Calculations on a S_O-F_O pair in baddeleyite-type HfO2 (net charge -1, at the O lattice position having 3 Hf atoms 2.04 to 2.14 Å away) with r²SCAN yield a Bader charge of O (one atom 3.2 Å from the defect's centre) of -1.33 e, a Bader charge of Hf (mean over 2 atoms 3.2 Å from the defect's centre) of 2.63 e, a Bader charge of O (one atom 3.3 Å from the defect's centre) of -1.28 e, a Bader charge of O (one atom 3.4 Å from the defect's centre) of -1.36 e, a Bader charge of O (one atom 3.7 Å from the defect's centre) of -1.30 e and a Bader charge of O (mean over 2 atoms 4.0 Å from the defect's centre) of -1.29 e.